Computed values

When WLi6 (Fm-3m) is calculated with optB88-vdW (remark: doubtful: a missing or small moment may come from starting with too little spin, or none), the N(E) within ~0.2 eV of EF is 1.882 states/eV per atom, the arithmetic mean of the Voigt and Reuss shear moduli is 14.26 GPa, the Young's modulus (Voigt–Reuss–Hill average) is 36.34 GPa, the elastic stiffness c11 is 38.31 GPa, the elastic stiffness c12 is 21.06 GPa and the elastic stiffness c44 is 19.98 GPa.
When SrHgIn3 (I4mm) is calculated with DFT-r2SCAN, the N(E) within ~0.2 eV of EF is 0.235 states/eV per atom.
We ran DFT-r2SCAN on NbPt (P2/m) and found that its N(E) within ~0.2 eV of EF is 0.531 states/eV per atom.
When Ta2WGe2 (P4/mbm) (+3% biaxial (001) strain at constant perpendicular cell length) is calculated with DFT-PBEsol, the N(E) within ~0.2 eV of EF is 0.610 states/eV per atom, the elastic strain energy is 41.71 meV atom⁻¹ and the mean in-plane stress σ∥ (positive = tensile) is 13.09 GPa.
We ran DFT (LDA) on RuTi3Al4 (P4/mmm) (on the lattice of RuCu3Al4) and found that its N(E) within ~0.2 eV of EF is 0.816 states/eV per atom.
When Hf4Mo (R-3m) is calculated with WC, the N(E) within ~0.2 eV of EF is 0.891 states/eV per atom, the arithmetic mean of the Voigt and Reuss shear moduli is 51.14 GPa, the Young's modulus (Voigt–Reuss–Hill average) is 136.1 GPa, the elastic stiffness c11 is 203.5 GPa, the elastic stiffness c12 is 99.06 GPa and the elastic stiffness c13 is 90.31 GPa.
When PdAuSb2 (P-3m1) is calculated with DFT (LDA), the N(E) within ~0.2 eV of EF is 0.426 states/eV per atom and the Fermi velocity averaged over the Fermi surface is 7.421 10⁵ m/s.
We ran vdW-DF3-opt2 on LaPdP (P63/mmc) and found that its N(E) within ~0.2 eV of EF is 0.316 states/eV per atom, its arithmetic mean of the Voigt and Reuss shear moduli is 47.46 GPa, its Young's modulus (Voigt–Reuss–Hill average) is 124.3 GPa, its elastic stiffness c11 is 198.1 GPa, its elastic stiffness c12 is 92.26 GPa and its elastic stiffness c13 is 71.63 GPa.
When Hf3Zr3RuSb2 (P-62m) is calculated with TPSS, the N(E) within ~0.2 eV of EF is 0.931 states/eV per atom.
When La3Mg4Y (P4/mmm) (with the lattice vectors of Sr3Mg4Y) is calculated with DFT-r2SCAN, the N(E) within ~0.2 eV of EF is 1.269 states/eV per atom, the arithmetic mean of the Voigt and Reuss shear moduli is 15.28 GPa, the Young's modulus (Voigt–Reuss–Hill average) is 37.51 GPa, the elastic stiffness c11 is 31.32 GPa, the elastic stiffness c12 is 20.30 GPa and the elastic stiffness c13 is 18.00 GPa.
When Ti4GeC2P (P-6m2) is calculated with MS-B86bl, the N(E) within ~0.2 eV of EF is 0.374 states/eV per atom.
When Sc2TaC2 (C2/c) (ε_biax = -2% in the (001) plane) is calculated with DFT-HSE06, the N(E) within ~0.2 eV of EF is 0.250 states/eV per atom, the elastic strain energy is 13.25 meV atom⁻¹ and the mean in-plane stress σ∥ (positive = tensile) is -7.624 GPa.
We ran DFT-PBEsol on ScPdSn (P-62m) (uniaxial strain ∥ [0001]: -1%) and found that its N(E) within ~0.2 eV of EF is 0.369 states/eV per atom, its elastic strain energy is 0.519 meV atom⁻¹ and its uniaxial stress (tension positive) is -0.730 GPa.
When HfV2SSe5 (P3m1) (with the lattice vectors of HfZr2SSe5) is calculated with r2SCAN+D3(BJ), the N(E) within ~0.2 eV of EF is 0.507 states/eV per atom, the spin polarisation near the Fermi level is 76.12 % and the maximum site-projected spin moment is 1.583 μB.
We ran DFT-r2SCAN on Bi2Te3-type In2Te3 (R-3m) and found that its N(E) within ~0.2 eV of EF is 0.227 states/eV per atom.
We ran r2SCAN+rVV10 on FeCo3Ge (Cmcm) and found that its N(E) within ~0.2 eV of EF is 0.531 states/eV per atom, its spin polarisation near the Fermi level is -38.20 % and its maximum site-projected spin moment is 3.038 μB.